formula, symmetry, system, method, remark, result
a regular Hf-O bond near the interface of HfO2 on Ge(001), -, "1.8 Å into the amorphous HfO2 from interface 1, the upper (001) face of Ge against HfO2, total charge 0, reaction: Hf-O + H2 → Hf-H + H-O", r2SCAN, "one path at one site in one model; an end point may not be fully relaxed; more than one step, with one saddle converged; only H's modes are counted; not checked against measurements", "ZPE(TS) − ZPE(initial state), H isotope 0.017 eV; zero-point vibrational energy (ZPVE) correction to the forward barrier height, deuterium case 0.012 eV; ΔZPE of the reverse barrier with hydrogen -0.058 eV; ZPVE correction to the reverse reaction barrier with D -0.041 eV; ΔZPE of reaction for H 0.074 eV; ZPE correction to the reaction energy (D) 0.053 eV"
"Si(100)-(2×1), with one F on each dimer atom", -, "N atom (bonded to 2 C and Zr; one of 2 alike) of intact adsorbed ZrCp(NMe2)3, coverage 0.85 per nm²", PBEsol ΔSCF on r2SCAN+rVV10 geometries, "not checked against measurements; at best metastable, as a reacted form is lower", "N 1s core-level binding-energy shift relative to N bonded to 2 C and Zr in gaseous ZrCp(NMe2)3, averaged over 3 such atoms 0.62 eV"
4H-silicon carbide, -, "O(i)-Si(C), C(h) site, total magnetization 0 μ_B (q = +2) and 1 μ_B (q = +1), metastable structure at q = +1", r2SCAN + one-dimensional multiphonon theory with HSE06 coupling, "one charge is never the lowest (negative U); depends on where the coupling is taken; such values missed their lab check badly, and real capture can be far faster", "hole-capture cross section of the +1 charge state at room temperature, direct multiphonon process 1.2e-16 cm²"
rutile SnO2(110) fluorinated to a coverage of 9.3 F atoms/nm², -, "reaction Sn* + F* + CH3SH(g) → Sn(SCH3)* + HF(g) at a top Sn atom (originally bonded to 5 O and 1 F), A = 1.29 nm² per surface cell", HSE06-D3(BJ)//r2SCAN+rVV10, not checked against measurements; a structure isn't fully relaxed; its electronic state is in doubt; sensitive to the slab's thickness, reaction energy of ligand uptake -0.24 eV
monoclinic hafnium oxide, P21/c, "Nb(Hf)-In(Hf), defect charge +1, electron spin 1/2, point symmetry ~C1", PBEsol on HSE06 geometries, -, net spin magnetization summed over all Hf sites -0.04 electrons; net spin magnetization summed over all In sites 0.00 electrons; net spin magnetization summed over all Nb sites 0.00 electrons; net spin magnetization summed over all O sites 1.05 electrons
reaction MoH2Cp2(g) + 2/3 Si3H8(g) → MoSi2(s) + 2 CpH(g) + 8/3 H2(g), -, -, optB88-vdW//rev-vdW-DF2, "this method missed its lab check, putting depositions too far uphill", "reaction energy (electronic) -1.34 eV; free energy of reaction, ΔGr, at 200 °C and a partial pressure of 1 bar for each gas -3.06 eV; free energy of reaction, ΔGr, at 300 °C and a partial pressure of 1 bar for each gas -3.41 eV; free energy of reaction, ΔGr, at 400 °C and a partial pressure of 1 bar for each gas -3.75 eV"
"SiF4 on hydroxyl-covered β-Ga2O3(010), terminal OH density 5.8 nm⁻², bridging OH density 5.8 nm⁻²", -, "intact molecule, surface coverage 0.73 nm^-2", ωB97M-V//r2SCAN+rVV10, not checked against measurements; a bond of the surface opens, adsorbate binding energy Eb (more negative = stronger binding) -2.08 eV
α-alumina, -, "Zn(Al)-Hf(Al), charge +1, spin 1/2, about C1 symmetry, nucleus: Al with 6 O at 1.83 to 1.99 Å, 1.95 Å from the atom with the most spin", PBEsol on HSE06 geometries, "HSE06, which gave the structure, may spread the hole too far", quadrupole coupling constant CQ(²⁷Al) 2.94 MHz; local spin population from Voronoi analysis -0.001 electrons
"amorphous Si2N2O terminated with 1.7 NH2, 3.4 OH and 3.4 NH per nm²", -, "O atom (bonded to Si of the surface) of reacted O2 (split into O (on N) and O (on Si)), adsorbed at an areal density of 0.85/nm²", r2SCAN on r2SCAN+rVV10 geometries, "one small patch, and a learned potential made the glass; the surface is metastable, as it has a lower form; other products may be lower; less sure, as electrons probably drifted into a level that the hole pulls down", "Bader charge on O in the core-hole state, including the charge of the hole -0.71 e; adsorbate's uptake of Bader electrons in response to core ionisation (overstates the charge transfer) 0.63"
Pt(111) with adsorbed (CH3)3CNH2, -, -, rev-vdW-DF2, -, ΔZPE_ads 0.05 eV; net charge of the adsorbed species by Bader analysis 0.30 e; ΔΦ (after minus before adsorption) at one adsorbate per 1.29 nm² -1.23 eV; highest harmonic vibrational frequency of the adsorbate 3335 cm-1
reaction Mo(CH2CHCH2)Cp(CO)2* → Mo(CH2CHCH2)(CO)2* + (Cp)* on Mo(110) precovered with 11.4 O per nm², -, lateral cell area: 1.75 nm², harmonic transition-state theory on rev-vdW-DF2, "this method missed its lab check on clean surfaces' barriers; the layer rearranges into a higher form than its reference, and a lower one may exist; the layer has a lower arrangement that the search missed; a lower path may have been missed; only an estimate, as no saddle converged; may be too fast, as any rise to the separated fragments isn't counted; DFT didn't follow the whole path", "log10(k1/s⁻¹), forward step, T = 200 °C -18.4; log10(k1/s⁻¹), forward step, T = 300 °C -12.4; log10(k1/s⁻¹), forward step, T = 400 °C -8.1"
low-density a-InGaZnO4 (ρ = 5.24 g/cm³), -, "O atom (neighbours Zn at 1.87 Å (which has 3 O), Zn at 1.92 Å (4 O), Zn at 1.92 Å (4 O)), defect-free, melt-quenched sample 8, broadened by 1 eV, energy scale aligned to the experimental peak of ZnO", r2SCAN with half a core hole, such values missed their lab check; a learned potential made the glass, photon energy at which the O K-edge absorption cross section first reaches 0.25 Mb 531.15 eV; spectral centroid Ec of the oxygen K-edge absorption in the range 528 to 548 eV 538.47 eV; O K-edge XAS peak position (1st of 3 peaks) 534.2 eV; O K-edge photoabsorption peak location (no. 2 of 3) 539.0 eV; energy of the 3rd of 3 absorption maxima at the oxygen K edge 544.2 eV
CH3CH2CH3 adsorbed on Ir(100), -, -, rev-vdW-DF2, this method missed its lab check, adsorption energy ΔE_ads (exothermic negative) -0.45 eV; energy of formation from CH4(g) and H2(g) 0.88 eV
amorphous InGaZnO4 capped with amorphous SiO2 (model no. 2), -, O atom (bonded to 1 Al at 1.76 Å and 2 Zn at 1.91 to 1.95 Å; bonded to the added Al; 5.5 Å into the amorphous InGaZnO4 from the other interface) at Al on Ga's site with added H (charge +1; 6.3 Å into the amorphous InGaZnO4 from the interface) in a stack, r2SCAN ΔSCF on HSE06 geometries, atoms' shifts narrowly missed their lab check; one small model of the interface; includes a wider rearrangement of the stack, "EB(O 1s, with defect) − EB(O 1s, same atom without defect) 0.07 eV"
OH-terminated α-cristobalite SiO2(101) with 4.9 single Si-OH groups per nm², -, "band of the O-H stretch of hydrogen-bonded OH bonded to Hf and Si (one mode per cell) at the reacting site before the step O-HfI3* + H2S → O-HfI2(SH)* + HI (earlier: HfI4 binds at O-H and loses I as HI), A_cell = 1.6 nm²", rev-vdW-DF2, such values missed their lab check in r2SCAN+rVV10, vibrational frequency in the harmonic approximation 3341 cm-1
cubic MgZn7Se8, F-43m, "Ta(Mg) defect, atomically ordered alloy", HSE06, -, emission bandwidth at room temperature for electron capture by a center of charge +2 0.30 eV
bare (001)-oriented monoclinic ZrO2 surface, -, "ordered monolayer of the amine C4H11N (R-NH2 → RNH2*, R = butyl), molecular coverage 3.73 nm⁻², 1 per periodic cell", BEEF-vdW on rev-vdW-DF2 geometries, not checked against measurements; the surface may rebuild to a lower form, energy change per molecule on reaction of the gas with the uncoated surface (negative if energy is released) -1.24 eV
Si–Si bond of the Si cluster SiH(SiH3)F–SiH3 oxidized by aqueous H2O2 in the presence of F⁻, -, "3 extra explicit H2O, preassociated etchant at 1 mol/L, multistep oxidation", LC-ωPBE-D3(BJ)/SMD//B3LYP-D4, this method missed its lab check, "ΔG of the reactant complex vs. separated reactants (25 °C) 12.8 kJ mol⁻¹; ΔG of the adduct intermediate with respect to the separate reactants at 25 °C 20.7 kJ mol⁻¹; Gibbs free energy of TS2 (Si–O bond formation, Si–Si and O–O bond cleavage, 3 H transfers) relative to the separated reactants at 25 °C 68.0 kJ mol⁻¹; Gibbs energy ΔG of the post-reactive complex relative to the reactants at infinite separation (25 °C) -520.9 kJ mol⁻¹"
the gas-phase dissociative ionization e⁻ + LaCl3(NMe3) → LaCl3 + NMe3⁺ + 2 e⁻, -, -, PBE0-D3(BJ)//ωB97X-D3(BJ), not checked against measurements, thermodynamic energy threshold E_thr at 0 K 9.04 eV
BeTe, F-43m, "intrinsic stacking fault on (111), repeated every 46 Å", r2SCAN, not checked against measurements; a shift away from the gap comes only from the repetition, calculated band-gap shrinkage -0.015 eV; VBM shift relative to the perfect crystal 0.019 eV; conduction band offset relative to the perfect crystal (positive upward) 0.034 eV
surface reaction SiH2I2* → SiH2I* + I* on silicon-terminated TaSi2(10-12) precovered with 3.9 N(CH3)2/nm², -, lateral cell area: 1.53 nm², r2SCAN+rVV10//rev-vdW-DF2, "not checked against measurements; an adsorbed state may be short-lived; it may split as it lands; the surface itself rearranges; the layer rearranges into a higher form than its reference, and a lower one may exist", reaction energy with each species adsorbed separately -0.86 eV
reaction Rh(cod)(Cp)* → Rh(Cp)* + cod* on Rh(111) precovered with 1.3 (Cp) per nm², -, "1.57 nm² cell, cod: 1,5-cyclooctadiene", harmonic transition-state theory on RPBE//rev-vdW-DF2, "DFT didn't follow the whole path; may be too fast, as any rise to the separated fragments isn't counted; the reactant is unbound in this method, so this means little", "log10(k1/s⁻¹), forward step, T = 200 °C -6.4; log10(k1/s⁻¹), forward step, T = 300 °C -2.9; log10(k1/s⁻¹), forward step, T = 400 °C -0.4"
2×1-reconstructed clean Si(001) surface at −3.0% biaxial in-plane strain, -, "reaction 2 As (top layer) → As2(g) + a dimer vacancy (desorption of a group V dimer) at the two atoms of one dimer (bare As and bare As), lateral cell area of 2.22 nm²", r2SCAN+rVV10, -, zero-point vibrational energy (ZPVE) correction to the reaction energy for forming the separated products -0.10 eV
cubic W (tungsten), Im-3m, "randomly distributed substitutional Ge on W sites, c = 12.0/100 per lattice site", PBEsol, -, minimum Ge–Ge nearest-neighbor distance 2.72 Å; shortest Ge–W distance 2.62 Å; minimum W–W nearest-neighbor distance 2.63 Å
gaseous La(NH2)(OiPr)2, -, name: amidodiisopropoxolanthanum, binary-encounter-Bethe (BEB) theory on G0W0 levels//ωB97X-D3(BJ), not checked against measurements, Maxwellian-averaged ionization rate coefficient at an electron temperature of 2 eV 1e-15 m³/s; Maxwellian-averaged ionization rate coefficient at an electron temperature of 3 eV 7.4e-15 m³/s; Maxwellian-averaged ionization rate coefficient at an electron temperature of 5 eV 4.5e-14 m³/s; Maxwellian-averaged ionization rate coefficient at an electron temperature of 10 eV 2.2e-13 m³/s
the gas-phase ion-pair formation e⁻ + Pt(CO)2(py) → Pt(CO)2⁻ + pyridine⁺ + e⁻, -, py: pyridine, r2SCAN-D4//ωB97X-D3(BJ), not checked against measurements, thermodynamic energy threshold E_thr at 0 K 8.41 eV
ClF3 on GaN(0001) where each top Ga atom carries either NH2 (three in four) or NH3 (one in four), -, "coverage 0.95 per nm², reacted: split into F2Cl (unbound) and F (on N), 1 Cl-F bond opened", ωB97M-V//r2SCAN+rVV10, not checked against measurements; the slab has an unscreened polarization field; other products may be lower, E_ads for reactive adsorption from the gas phase (negative if exothermic) -2.33 eV
regular Hf-O bond near the interface of the (100) face of orthorhombic HfO2 on amorphous SiO2, -, "0.6 Å into the orthorhombic HfO2 from interface 1, total charge 0, reaction: Hf-O + H2 → Hf-H + H-O", HSE06, one path at one site in one model; not checked against measurements, activation energy of the forward reaction 1.59 eV; reverse activation energy 0.88 eV; reaction energy 0.71 eV
the gas-phase dissociation HfF(NMe2)3⁺ → HfF(NMe2)2 + NMe2⁺ (rearranged), -, -, ωB97M-V//ωB97X-D3(BJ), not checked against measurements, dissociation energy at 0 K 2.54 eV
(111)-oriented germanium in which every top surface atom carries one H atom, -, "etch step (*Ge)Ge(OH)3 + H2O(g) → *GeH + Ge(OH)4(g) (H2O breaking the last Ge-Ge back bond; once the site has reacted with 2 H2O), 1.25 nm² slab model", RPBE//r2SCAN+rVV10, r2SCAN+rVV10 missed its lab check on barriers; may include the relief of strain in an etched pit, energy barrier for the back reaction from the adsorbed product complex 1.63 eV
acetic acid-assisted hydrolysis of the Si-N bond of Si(NHSiH3)2(OH)-NHSiH3 (a cluster model of silicon nitride) in aqueous solution, -, "3 additional explicit water molecules, 1 M etchant, associative mechanism", PBE0-D3(BJ)/SMD//B3LYP-D4, this method missed its lab check; ωB97M-V's Si-N barriers are far below those from measured etch rates, "overall free-energy barrier ΔG‡ (25 °C, largest climb from the reactants or any earlier minimum) 62.1 kJ mol⁻¹; log10 k (Eyring, per bond, k in s⁻¹, 25 °C, 1 M etchant) 1.9"
gaseous Fe(C2Me2)(CO)4, -, name: (2-butyne)tetracarbonyliron, binary-encounter-Bethe (BEB) theory on Hartree-Fock orbitals with an ωB97M-V threshold, not checked against measurements; its ionization threshold is unsure, electron-impact TICS at 8 eV 0.0406 Å²; electron-impact TICS at 10 eV 0.377 Å²; electron-impact TICS at 12 eV 1.02 Å²; electron-impact TICS at 15 eV 2.10 Å²; electron-impact TICS at 20 eV 5.38 Å²; electron-impact TICS at 30 eV 12.3 Å²